NaAg3Br3I [Cm] | r2SCAN+D3(BJ)-ATM | mean electron mass: 0.29 m_e
Ga₇P₅As₂ [R3m] | r2SCAN (remark: doubtful) | mean electron mass: 0.21 m_e
AuPSe4 [P-1] | r2SCAN+rVV10+SOC | mean electron mass: 0.64 m_e
RbInS₂ [I-4m2] | r2SCAN | mean electron mass: 0.26 m_e
GaB₃PAs₃ [Cm] | SCAN+rVV10 | mean electron mass: 0.30 m_e
RbK2TeF [P4/mmm] | r2SCAN | mean electron mass: 0.29 m_e
thallium tin trichloride [R-3] | MVS | mean electron mass: 1.12 m_e
LiHfPtIn [F-43m] | r2SCAN | mean electron mass: 1.26 m_e